[DFT-HSE06] MgScGe2 (P4/mmm): lowest optical phonon at the zone centre (negative if imaginary) = 119.8 cm⁻¹
[DFT-PBEsol] KCl2 (I4/mmm): lowest optical phonon at the zone centre (negative if imaginary) = 33.18 cm⁻¹, mean electronic relative permittivity = 3.082, long-wavelength refractive index (mean over directions) = 1.755, birefringence (extraordinary less ordinary index) = 0.708
[vdW-DF2] HfVSe₄ (P2/m): lowest optical phonon at the zone centre (negative if imaginary) = 46.85 cm⁻¹
[MACE-MPA-0+D3(BJ) (machine-learned potential)] HfZr2S2Se4 (P3m1): lowest optical phonon at the zone centre (negative if imaginary) = 19.21 cm⁻¹